Calculated properties

## Zn2VN3 [Cmc21]
HSE06 with spin-orbit coupling where it matters, over all directions results
electron effective mass: 0.82 m0

## Pt2InTe3 [P-3m1]
r²SCAN results
V/N: 25.6 Å^3/atom

## Ta5Ge3B [P63/mcm]
Meep, on r2SCAN results
polarization extinction ratio (PER) of the wire grid at 365 nm: 32.1 dB
transmission of the wire grid at 365 nm: 65 %

## SrTaF7 [P21/m]
r2SCAN0 results
static εr: 7.8